Computed values

PBEsol+D3 run on SiO2 in P6222 finished: energy relative to the P41212 phase = 18.36 meV atom⁻¹